crystal	symmetry	method	states at Fermi level with spin-orbit coupling [per eV per atom]
rhombohedral Sc4Rh2PtAu	R-3m, No. 166	DFT (r2SCAN)	0.53